{"formula": "otherwise H-saturated Si(001)(2×1)", "case": "reaction AsH3(g) → AsH2* + H* (dissociative adsorption) at the two atoms of one dimer (bare Ge and bare Ge), periodic surface cell, 2.36 nm²", "xc": "r²SCAN+rVV10", "TS distance between the As and Ge atoms that become bonded [angstrom]": 2.48, "TS distance between the H and Ge atoms that become bonded [angstrom]": 2.11, "TS bond length of the As–H bond that is cleaved [angstrom]": 1.66, "lower bound on the imaginary frequency of the transition state [cm-1]": 808}